Computed values

Formula & System & Functional & Remark & Principal ¹³⁹La hyperfine value (smallest in size) [MHz] & Principal ¹³⁹La hyperfine value (middle in size) [MHz] & Principal ¹³⁹La hyperfine value (largest in size) [MHz] \\
\hline
hexagonal lanthana & native O interstitial (O_i), charge -1, spin 1/2, about C2h symmetry, nucleus: La with 7 O at 2.35 to 2.72 Å, 4.82 Å from the atom with the most spin, mean of 2 alike & HSE06 hybrid DFT & this charge is never the stable one; the isotropic part lacks core polarization & 30.9 & 31.0 & 51.4 \\